Simulation summary

B3LYP-D4/C-PCM with 12 explicit outer waters predicts that aqueous [Fe(C2H4NO2)2(H2O)2] (octahedral, quintet, ligand bound by 2 amine N and 2 carboxyl O; ligand, in any protonation state: glycinate) (remark: a structure keeps a stray imaginary mode) has an average bond distance between Fe and the carboxyl O of the ligand of 2.153 angstrom, an average Fe–N(amine) bond length of 2.200 angstrom, a mean Fe–O(H2O) bond length of 2.203 angstrom, a number of solute–H···OH₂ hydrogen bonds to the outer waters of 6 and a number of solute–outer water hydrogen bonds with the solute as acceptor of 6.